{"compound": "melt-quenched amorphous InGaZnO₄ (quench rate 270 K/ps)", "system": "O atom (bonded to 3 In; 2.75 Å from the defect) at an O vacancy holding two H (charge 0; as two H on metals; the missing O was bonded to 2 In and 2 Zn; nearest metals Zn at 1.8 Å, Zn at 2.0 Å, In at 2.2 Å, Ga at 3.4 Å and Ga at 3.5 Å)", "method": "r2SCAN", "remark": "not checked against measurements; a learned potential made the glass; includes a lasting rearrangement of the glass; with the core hole its sign may differ", "O 1s XPS binding energy shift (initial-state approximation) referenced to the mean of all O sites in the defect-free film [eV]": -0.53, "initial-state O 1s core-level shift (CLS) from the same atom's binding energy in the pristine structure [eV]": 0.07}